Computed values

formula; space group; functional; remark; bulk over shear modulus; longitudinal sound speed [km/s]; transverse sound speed [km/s]; mean sound speed [km/s]; Debye temperature [K]; minimum lattice thermal conductivity [W/(m K)]
MnNi4Sb; C2/m; r²SCAN; metallic, and in good metals electrons carry most of the heat; 2.49; 5.30; 2.71; 3.04; 390; 1.1
monoclinic Bi2NiPdO6; P2_1/c, #14; r²SCAN+U; -; 1.88; 4.55; 2.54; 2.83; 365; 1.0
tetragonal K3Cr(O2)4; I-42m, #121; r²SCAN; -; 1.97; 4.82; 2.65; 2.96; 364; 0.97
cubic Ti4Cu2O; Fd-3m, #227; r²SCAN; metallic, and in good metals electrons carry most of the heat; 1.91; 6.85; 3.80; 4.23; 533; 1.4
Ga4Se3S; P63mc; r²SCAN+rVV10; -; 1.63; 3.55; 2.06; 2.29; 237; 0.52
triclinic Ca4TiSn3Si4O20; P-1, #2; r²SCAN; -; 2.06; 6.98; 3.79; 4.23; 549; 1.5
orthorhombic La2GeSb; Cmcm, #63; r²SCAN+rVV10; metallic, and in good metals electrons carry most of the heat; 1.82; 4.02; 2.27; 2.52; 238; 0.48
monoclinic La3Zn4Sn2; C2/m, #12; r²SCAN; metallic, and in good metals electrons carry most of the heat; 1.65; 4.11; 2.38; 2.64; 268; 0.57
hexagonal CaNbGe3; P6_3/mmc, #194; r²SCAN; metallic, and in good metals electrons carry most of the heat; 1.86; 5.35; 2.99; 3.33; 363; 0.84
orthorhombic KTbMo2O8; Pbcn, #60; r²SCAN; -; 1.90; 3.61; 2.01; 2.23; 266; 0.68
monoclinic FeNiAs4; P2/m, #10; r²SCAN; metallic, and in good metals electrons carry most of the heat; 1.49; 5.75; 3.42; 3.79; 450; 1.1
MgAu2Al2; Pmmn; r²SCAN; metallic, and in good metals electrons carry most of the heat; 2.46; 4.29; 2.20; 2.47; 280; 0.70
triclinic CdSb6S8I4; P-1, #2; r²SCAN+rVV10; -; 2.01; 2.68; 1.47; 1.64; 159; 0.33
triclinic C2H6N8O5; P-1, #2; r²SCAN+rVV10; -; 2.81; 3.91; 1.92; 2.16; 307; 0.98
LiNi(SO4)F; P-1; r²SCAN+U; -; 2.09; 5.86; 3.17; 3.54; 476; 1.4
C15 ThRu2; -; r²SCAN; metallic, and in good metals electrons carry most of the heat; 15.1; 3.87; 0.96; 1.09; 123; 0.46